Simulation summary

## F_i near the a-HfO2/a-InGaZn4O7 interface, 1.9 Å deep in the amorphous HfO2 measured from interface #1, number of Hf bonds 3 for charge +1 e and 4 for charge -1 e
r²SCAN results
remark: one site in one model; shallow levels aren't counted; includes a wider rearrangement of the stack; the defect moves or rebonds away from this site
stable charge state at the VBM of amorphous InGaZn4O7: 1 e
thermodynamically stable charge state for E_F at the a-InGaZn4O7 CBM: -1 e

## O_i near the a-Al2O3/a-InGaZn4O7 interface, a-InGaZn4O7 at 6.7 Å from interface 1, charge state +2: 2 O, charge state -2: 1 Ga + 1 In + 2 Zn
r²SCAN results
remark: one site in one model; shallow levels aren't counted
stable charge state at the VBM of amorphous InGaZn4O7: 1 e
thermodynamically stable charge state for E_F at the a-InGaZn4O7 CBM: -2 e